Task: estimate the DFT-HSE06 result for orthorhombic Ga2PtZr in Cmcm.
Answer: cell volume per atom 16.8 Å³/atom

Task: estimate the PET-OMat-S (machine-learned potential) result for orthorhombic ordered Hf0.5Ti0.5Ge2 in Amm2.
Answer: G_Hill 60.62 GPa, isotropic Young's modulus in the Voigt–Reuss–Hill (VRH) scheme 152.4 GPa, Poisson's ratio (Voigt–Reuss–Hill average) 0.257, aggregate compressional wave velocity VP 4.731 km s⁻¹, transverse elastic wave velocity in the polycrystal 2.706 km s⁻¹ and θD from the mean sound velocity 346.2 K

Task: estimate the DFT-PBEsol result for cubic PdFe4Hf in F-43m (+2.25% shear strain between [110] and [001]).
Answer: lowest optical phonon frequency at Γ (imaginary shown as negative) 136.0 cm^-1

Task: estimate the SevenNet-l3i5 (machine-learned potential) result for InPbS3 in P-31m (remark: doubtful: it includes the strain energy of another functional's geometry).
Answer: E_f -0.23 eV per atom

As measured, TiO2 (P42/mnm) has a band gap of 3.0 eV (rutile, bulk).
Q: What does HSE12s give for rutile (TiO2)?
A: The theoretical band-gap energy is 3.79 eV.

Task: estimate the DFT (LDA) result for AgSc3As2Se2 in P-4m2.
Answer: cell volume per atom 26.3 Å³/atom

Q: What does HISS+SOC give for rhombohedral Al2Ga2As3Sb in R3m?
A: The theoretical direct band gap is 0.756 eV.

Task: estimate the DFT-PBEsol result for tetragonal SnMgZr4 in I422.
Answer: bulk modulus K 96 GPa

Task: estimate the SevenNet-0 (machine-learned potential) result for monoclinic SnMgP2O8 in C2/m (-0.5% biaxial strain in the (100) plane).
Answer: cell volume per atom 11.9 Å³/atom

Q: What does DFT-HSE06 give for orthorhombic PtRhIr2 in Pmm2 (remark: doubtful: it includes the strain energy of another functional's geometry)?
A: The E_f is 0.01 eV per atom.

Task: estimate the DFT (LDA) result for tetragonal GaAgMg2S4 in I-42m.
Answer: theoretical band-gap energy 2.04 eV

Task: estimate the r2SCAN+D3(BJ) result for gamma-H4NBr in P4/nmm (+0.75% uniaxial strain along [100]).
Answer: theoretical band-gap energy 4.93 eV

Task: estimate the SevenNet-l3i5 (machine-learned potential) result for orthorhombic GaO in Immm.
Answer: cell volume per atom 14.5 Å³/atom

When unstrained TiZnO3 (R-3) is measured, the band gap is 3.1 eV.
Task: estimate the DFT-HSE06 result for ecandrewsite (TiZnO3) (-1.2% biaxial strain in the (0001) plane).
Answer: theoretical band-gap energy 4.77 eV

Q: What does rVV10 give for trigonal Pt5S3Se5Te2 in P3m1 (-1% biaxial strain in the (0001) plane) (remark: without LO-TO splitting)?
A: The highest Γ-point phonon frequency is 287 cm^-1.

Task: estimate the AM05 result for trigonal Hf6N2O in P-31m (at 5 GPa).
Answer: cell volume per atom 14.5 Å³/atom

Q: What does r2SCAN+D3(BJ) give for triclinic AuInSc2O6 in P-1 (remark: doubtful)?
A: The direction-averaged hole mass mh (harmonic mean) is 3.417 m_0.

Q: What does DFT-r2SCAN give for cubic AlZr3C in Pm-3m?
A: The cell volume per atom is 18.4 Å³/atom.

Q: What does HSE12s+SOC give for cubic Rh2YCa in Fm-3m (on the lattice of CaYPt2)?
A: The theoretical band-gap energy is 0.00 eV.

Q: What does DFT-r2SCAN give for tetragonal Sr2SeH2 in I4/mmm?
A: The a-axis lattice constant is 3.965 Å, the c is 12.88 Å, the mass density is 4.200 g/cm^3 and the mean NN distance is 2.624 Å.

Q: What does vdW-DF-cx give for Cu2Te2S in C2/m (-3% biaxial strain in the (001) plane)?
A: The theoretical band-gap energy is 0.00 eV.

Q: What does DFT-PBEsol give for tetragonal AlGa2P2As in I-4m2?
A: The bulk modulus K is 81 GPa.

Q: What does DFT-PBEsol give for cubic CuAuMg2 in Fm-3m?
A: The E_f is -0.34 eV per atom.

Q: What does LDA (VWN) give for orthorhombic Sn2InAgBa in Imm2?
A: The density of states within about 0.2 eV of the Fermi energy is 0.342 states/eV per atom.